Simulation summary

Zn₅CdSe₆ (P31m) | WC | average volume per atom 24 A^3/atom
SrRhSn (P4/nmm), +2% uniaxial strain along [110] | DFT-r2SCAN | a-axis lattice constant 4.585 Å | c 7.435 Å | ρ_calc 6.573 g cm⁻³ | mean nearest-neighbor separation 2.878 Å | smallest first-neighbour distance of strontium 3.266 Å | maximum first-shell Sr–neighbour separation r_max 3.409 Å
La₄Zn₂O (I4/mmm) | DFT-r2SCAN | average volume per atom 27 A^3/atom
Sr₂CuZn (R3m), +1.2% uniaxial strain along [11-20] | DFT-PBEsol | density of states N(E) averaged over approximately EF ± 0.2 eV 0.661 states/eV per atom | mean Fermi speed 5.006 10⁵ m/s | strain energy 0.328 meV atom⁻¹ | σ (uniaxial, tension positive) 0.316 GPa
TiAl3-type Pd3In (I4/mmm) | SOGGA | average volume per atom 15 A^3/atom
AlNbO₄ (aluminum niobate) (F4̄3m) | PET-OMAD-S+D3(BJ) (machine-learned potential) | average volume per atom 24 A^3/atom
Lu₂GeMoO₈ (I4̄) | DFT-PBEsol | frequency of the lowest Γ-point optical mode (negative values denote imaginary frequencies) 93.07 1/cm | one-third of the trace of the high-frequency dielectric tensor 5.045 | n∞ (orientational average) 2.246 | Δn (ne − no) -0.105
arsenopyrite-type FeAsTe, -3% uniaxial strain along [010], other dimensions held | PET-OMat-S (machine-learned potential) (remark: without LO-TO splitting) | highest optical phonon frequency at Γ 332 1/cm
Ti₂ZnAl₃ (P6₃/mmc), on the lattice of Sc2ZnAl3 | DFT-r2SCAN | ρph(300 K) in the ab plane 60.92 μΩ·cm | ρc (phonon-limited, 300 K) 52.52 μΩ·cm | electron-phonon coupling strength λ 0.303 | electronic mean free path at T = 300 K 4.586 nm
AgGaSnO₄ (I4̄), on the lattice of AgScSnO4 | r²SCAN+D3(BJ) (remark: without LO-TO splitting) | highest optical phonon frequency at Γ 753 1/cm
Mg₂SnGeN₄ (I4̄) | DFT-PBEsol | directionally averaged hole effective mass (harmonic mean) 0.610 m_0 | shear modulus (VRH average) 68.74 GPa | isotropic Young's modulus in the Voigt–Reuss–Hill (VRH) scheme 177.3 GPa | C11 199.0 GPa | C12 102.3 GPa
SrAgGaGe2 (I-4m2) | DFT-r2SCAN | density of states N(E) averaged over approximately EF ± 0.2 eV 0.238 states/eV per atom | intraband plasma frequency ωp (isotropic average) 3.109 eV | Drude ħω_p (ab-plane component) 3.075 eV | Drude plasma energy ħω_p along the c axis 3.175 eV | direction-averaged ρλ 37.13 10⁻¹⁶ Ω m² | ρλ perpendicular to the c-axis 38.31 10⁻¹⁶ Ω m²
Cs2Sn2Cl5I (Amm2), +2% biaxial strain in the (001) plane | MACE-MPA-0 (machine-learned potential) | frequency of the lowest Γ-point optical mode (negative values denote imaginary frequencies) -107.6 1/cm
B₄P₂AsSb (P4̄m2) | GFN1-xTB (tight binding) | directionally averaged hole effective mass (harmonic mean) 0.201 m_0 | shear modulus (VRH average) 114.3 GPa | isotropic Young's modulus in the Voigt–Reuss–Hill (VRH) scheme 272.6 GPa | C11 323.0 GPa | C12 34.80 GPa
SrLaAu₂P₂ (P3̄m1) | vdW-DF3-opt2 | density of states N(E) averaged over approximately EF ± 0.2 eV 0.374 states/eV per atom
SrRh2Zn (R-3m) | optPBE-vdW | direction-averaged ρλ 25.70 10⁻¹⁶ Ω m² | ρλ perpendicular to the c-axis 17.91 10⁻¹⁶ Ω m² | ρ0 × λ (∥ c) 197.1 10⁻¹⁶ Ω m² | Poisson's ratio (Hill) 0.324
WMo₄ (C2/m) | PET-OMAD-S (machine-learned potential) | formation energy from the elements 0.0 eV/atom
Hg2SiTe4 (I-42m) | DFT-r2SCAN (remark: doubtful) | lattice thermal conductivity (κxx + κyy + κzz)/3 at 300 K 0.951 W/(m·K) | κL perpendicular to c at 300 K 0.886 W/(m·K) | lattice thermal conductivity parallel to c (300 K) 1.080 W/(m·K)
L12 VNi₃ (Pm3̄m) | DFT-r2SCAN | DOS spin polarization near EF 76.69 % | maximum zone-centre vibrational frequency of the computational cell 281.9 1/cm | maximum spin magnetic moment on a single atom 1.116 Bohr magnetons
K₅H₄Cl (Immm) | SevenNet-0 (machine-learned potential) | shear modulus (VRH average) 9.32 GPa | isotropic Young's modulus in the Voigt–Reuss–Hill (VRH) scheme 23.69 GPa | Poisson's ratio (Hill) 0.271 | polycrystalline longitudinal sound velocity 4.411 km/s | vt (polycrystal) 2.471 km/s | Debye temperature from elastic constants 277.9 K
BiAlS₃ (P2₁/m) | DFT-r2SCAN | average volume per atom 24 A^3/atom
Cd₄PbS₃Te₂ (R3m) | TASK | directionally averaged hole effective mass (harmonic mean) 0.401 m_0
CaNi₃Al₂ (P6/mmm), at 4 GPa | DFT-HSE06 | average volume per atom 14 A^3/atom
AuAlS₂ (R3̄m) | MACE-MPA-0+D3(BJ) (machine-learned potential) | formation energy from the elements -0.8 eV/atom
Mg3MoAs4 (Pmn21) | PET-OMAD-S (machine-learned potential) | shear modulus (VRH average) 7.01 GPa | isotropic Young's modulus in the Voigt–Reuss–Hill (VRH) scheme 20.07 GPa | Poisson's ratio (Hill) 0.431 | polycrystalline longitudinal sound velocity 3.911 km/s | vt (polycrystal) 1.365 km/s | Debye temperature from elastic constants 156.3 K
Fe2NiZnC (P4/mmm) | DFT-HSE06 | density of states N(E) averaged over approximately EF ± 0.4 eV 0.232 states/eV per atom | DOS spin polarization near EF -23.45 % | maximum spin magnetic moment on a single atom 2.857 Bohr magnetons
BeIn₂SnAs₂P₂ (C2) | HISS+SOC (remark: without LO-TO splitting) | highest optical phonon frequency at Γ 535 1/cm
Ga4Al3NP6 (R3m) | SevenNet-0 (machine-learned potential) | average volume per atom 19 A^3/atom
Nb2TiMo (Fm-3m) | MS0 | average volume per atom 17 A^3/atom
BaNiZn (P6₃/mmc) | MACE-MPA-0 (machine-learned potential) | formation energy from the elements -0.1 eV/atom
InSnSb (P6₃mc), -1.2% uniaxial strain along [0001] | DFT-r2SCAN | average lateral strain 0.361 %
FrCsAgScCl6 (F-43m) | PBEsol+SOC (remark: doubtful) | CBM effective mass 6.25 m_0